DFT results

At the RPBE//rev-vdW-DF2 level, atomic Cl adsorbed on N-terminated ε-TaN(10-11) (remark: the same calculation in rev-vdW-DF2 missed its lab check on binding energies) shows a harmonic free energy of adsorption at 10 Pa (200 °C) of -3.27 eV, a harmonic free energy of adsorption at 10 Pa (300 °C) of -3.06 eV and a harmonic free energy of adsorption at 10 Pa (400 °C) of -2.86 eV.

At the HSE06 on r²SCAN geometries level, an O atom (bonded to 2 Ga and 1 Zn; to 3 Ga and 1 Zn without the defect; 2.82 Å from the defect) at interstitial H (charge -1; as a hydroxyl; nearest metals Zn at 2.4 Å, Ga at 2.4 Å, Ga at 2.9 Å, Ga at 3.1 Å and Ga at 3.6 Å) in gallium zinc oxide (amorphous, 5 Ga per 1 Zn) (remark: such values missed their lab check; a learned potential made the glass; metals trap two of the electrons, and in HSE06 such forms are almost never as stable as charge +1; includes a lasting rearrangement of the glass) shows a quadrupole coupling C_Q of ¹⁷O of 5.81 MHz.

At the RPBE ΔSCF on r²SCAN+rVV10 geometries level, a W atom (in Cl5W; bonded to 5 Cl, and to O of the surface) of reacted WCl6 (split into Cl5W (on Ir and O) and Cl (on Ir)) on Ir(111), with a quarter layer of O in fcc hollows (2×2) (coverage 0.98 per nm²) (remark: its lab check passed, but had no case like this; its calibration, in a metal, may not carry over; other products may be lower; less sure for a transition metal in a compound) shows a core-level W 4f7/2 binding energy (from the Fermi level, calibrated to one measured line) of 33.11 eV.

According to r2SCAN, a Zn atom (bonded to 4 O; 2.74 Å from the defect) at interstitial H (charge -1; as H on metal; nearest metals In at 1.8 Å, In at 2.0 Å, Ga at 2.7 Å, Zn at 2.7 Å and Zn at 3.0 Å) in amorphous InGaZnO4 (remark: such values missed their lab check; a learned potential made the glass; usually not the lowest form at this charge; includes a lasting rearrangement of the glass) has a quadrupole coupling C_Q of ⁶⁷Zn of 17.7 MHz and a field-gradient asymmetry η of 0.60.

According to B2GP-PLYP-D3(BJ)//ωB97X-D3(BJ), the F⁻ + SiF₂⁺ ion-pair channel of gas-phase SiF₃ under electron impact (remark: not checked against measurements) has a thermochemical threshold energy at 0 K of 11.80 eV.

At the r2SCAN level, an O atom (bonded to 2 In and 2 Zn; 2.59 Å from the defect) at an O vacancy holding one H (charge +1; as H on metal; the missing O was bonded to 2 In and 1 Zn; nearest metals In at 1.8 Å, Zn at 1.9 Å, In at 2.1 Å, In at 3.3 Å and Zn at 3.4 Å) in a-In–Ga–Zn–O with cation ratio In:Ga:Zn = 3:1:1 (remark: not checked against measurements; a learned potential made the glass; includes a lasting rearrangement of the glass; without the cell's charged background, about 0.2 eV higher per unit of positive charge; with the core hole its sign may differ) shows an initial-state O 1s binding-energy shift (relative to its element's mean in the defect-free film) of -0.31 eV and an initial-state O 1s binding-energy shift (relative to the same atom without the defect) of -0.17 eV.

At the HSE06+D3(BJ)//r²SCAN+rVV10 level, a 6-atom Cu cluster on bare GaAs(110) (lowest form found, unreacted with the surface) (remark: the same calculation in r2SCAN+rVV10 missed its lab check; an atom lies within the surface; a larger cell may hold a lower, longer shape; rests on an intact structure that is metastable against reacting with the surface) shows a binding energy per atom against isolated adatoms (positive if bound) of 0.71 eV, a binding energy per atom against free atoms (positive if bound) of 2.83 eV and an energy to split into adsorbed clusters of 4 and 2 atoms of 0.16 eV.

At the ωB97M-V//ωB97X-D3(BJ) level, the NbH(CH₃)₂Cl₂···AlH₂(CH₃) product complex formed by gas-phase ligand exchange between Nb(CH₃)₃Cl₂ and AlH₃ (spin multiplicity 1) (remark: not checked against measurements) shows an enthalpy at 298 K relative to the separated reactants of -129.3 kJ/mol.

At the RPBE//r²SCAN+rVV10 level, the reaction RuO4 → RuO2* + O* + O* (in which further bonds part too) on bare TiN(100) surface (1.16 nm² periodic slab model) (remark: not checked against measurements; a structure isn't fully relaxed; other bonds change too) shows a reaction energy (from the separated reactants to the adsorbed products) of -5.39 eV.

According to r²SCAN+rVV10, the reaction P=O + HF → P(F)-OH of one molecule with one P=O bond in Si₂₈B₆P₄O₇₅ model of BPSG with three B and two P for every 14 Si (at one 1.45 Å bond picked as typical, with the attacked P bonded to O at 1.45, O at 1.57, O at 1.57 and O at 1.58 Å, and the double bond's O to P at 1.45 Å, the 1st of 2 such, before the molecule comes) (remark: the glass is a bond-switching model) has a Bader charge of the attacked P of 3.77 e and a Bader charge of the double bond's O of -1.46 e.

According to PBEsol ΔSCF on r²SCAN+rVV10 geometries, a Zr atom (in C2H7NOZr; bonded to O and N, and to 3 O of the surface) of the adsorbed product of the step (O)2Zr(NMe2)2* + H2O → (O)2Zr(NMe2)(OH)* + HNMe2 (earlier: Zr(NMe2)4 binds at O-H and loses NMe2 as HNMe2, then the grafted group loses NMe2 as HNMe2 to another O-H) on ZrO₂(1̄11) (monoclinic, hydroxylated, bridging OH at 4.5 nm⁻²) (at a coverage of 0.75/nm²) (remark: not checked against measurements; the product may have lower forms; less sure for a transition metal in a compound) has a core-level Zr 3d5/2 binding-energy shift (relative to Zr bonded to 4 N in gaseous Zr(NMe2)4) of 0.54 eV.

At the PBEsol on HSE06 geometries level, a silicon-site vacancy adjacent to a fluorine-for-carbon substitution in 4H-SiC in #186 (4H structure, spin-1 center with net charge +1, h site of the Si sublattice and k site of the C sublattice, roughly Cs symmetry) (remark: such values missed their lab check; not corrected for spin contamination; values under 150 MHz may be the supercell's) shows a zero-field splitting D (spin-spin part only) of 1717 MHz and a size of the zero-field splitting E (spin-spin part only) of 33 MHz.